Calculated properties

When Ti substituting for Co at the Σ5 (310)[001] symmetric tilt grain boundary in fluorite CoSi2 (1.12 solute atoms per nm²) is calculated with PBEsol (remark: not checked against measurements; a lower structure may exist; a lower, rearranged form isn't counted), the lowest segregation energy relative to the same kind of site in bulk CoSi<sub>2</sub> (negative if bound) is -1.86 eV.